Computed values

niobium tin sulfide (NbSn₃S₈) [P2/m, No. 10] | rVV10 | calculated band gap E_g 0.00 eV